r²SCAN on r²SCAN+rVV10 geometries predicts that the reaction Si-Si + H2 → Si-H + H-Si of one molecule with one Si-Si bond in hydrogenated amorphous silicon, with 10% H (modelled as H12Si108) (at one 2.36 Å bond picked as typical, with the attacked Si bonded to 4 Si, and the leaving Si to 4 Si at angles of 88°, 102° and 111° to the bond) (remark: the same calculation in r2SCAN+rVV10 missed its lab check on reaction energies; a learned potential made the glass; other bonds change too; some cells of the glass have a lower form) has an E(product) − E(empty glass) − E(free molecule) of 1.06 eV.
optB88-vdW//r²SCAN+rVV10 predicts that the reaction O-H* + Ru(C6H6)(chd) → O-Ru(chd)(C6H6·H)* (Ru(C6H6)(chd) = (benzene)(1,3-cyclohexadiene)ruthenium) on amorphous SiO2 with 4.1×10¹⁴ OH/cm² (1.45 nm² supercell) (remark: not checked against measurements; one patch of a glass that a learned potential made; the slab has a lower form) has an E(adsorbed products) − E(separated reactants) of -0.42 eV.
optB88-vdW//rev-vdW-DF2 gives SiH2I2(ads) → SiHI2(ads) + H(ads) on CoSi2(111) (Si termination, Si precoverage 16.1 nm⁻²) (surface cell area 1.12 nm²) (remark: not checked against measurements) a ΔrE for separately adsorbed species of -0.86 eV.
RPBE//r²SCAN+rVV10 gives the reaction BH3 → BH2* + H* (dissociative adsorption) on clean iridium (111) surface (1.02 nm² surface cell) (remark: not checked against measurements; other bonds change too) an energy of reaction, from isolated reactants to product of -2.39 eV.